formula	symmetry	theory	remark	net magnetic moment [μB/atom]
Mn₂GeSe₅	R3̄m	r2SCAN+rVV10	the magnetic order is undecided	0.80